Simulation summary

When CaAl2/GaN(0001) is calculated with r²SCAN, the specific interface energy γi is -0.39 J/m^2.
When Eu/ZnTe(001) is calculated with r²SCAN, the specific interface energy γi is -4.25 J/m^2.
When IrSn on AlN(000-1) is calculated with r²SCAN, the specific interface energy γi is 2.10 J/m^2.
When LaGa2/SiGe(100) is calculated with r²SCAN, the specific interface energy γi is 0.42 J/m^2.
When TiIr3/InGaP2(110) is calculated with r²SCAN, the specific interface energy γi is 0.37 J/m^2.
We ran r²SCAN on AuCu3 on AlN(10-10) and found that its specific interface energy γi is 2.19 J/m^2.
When VH2/β-Ga2O3(001) is calculated with r²SCAN, the specific interface energy γi is 1.39 J/m^2.
When Nb3Ga2/Si(111) is calculated with r²SCAN, the specific interface energy γi is 0.44 J/m^2.
When Ti3Sb/Si(111) is calculated with r²SCAN, the specific interface energy γi is -0.13 J/m^2.
When NiGe/ZnSe(001) is calculated with r²SCAN, the specific interface energy γi is 1.27 J/m^2.
When MoSi2/Si(111), with Cl segregation is calculated with r²SCAN, the specific interface energy γi is 1.55 J/m^2.
When Ir/InAlP2(001) is calculated with r²SCAN, the specific interface energy γi is 0.63 J/m^2.